With r²SCAN, we obtain for an O atom (bonded to 3 In and 1 Ga; 3.09 Å from the defect) (the lower in coupling of 2 such) at an O vacancy holding one H (charge +1; as H on metal; the missing O was bonded to 2 In and 1 Ga; nearest metals Ga at 1.9 Å, In at 2.1 Å, In at 2.7 Å, In at 3.3 Å and In at 3.5 Å) in amorphous oxide of In and Ga in the atomic ratio 2:1 (remark: such values missed their lab check; a learned potential made the glass) an electric quadrupole coupling constant C_Q of the O-17 nucleus of 2.27 MHz and an asymmetry parameter of the nuclear quadrupole interaction of 0.42.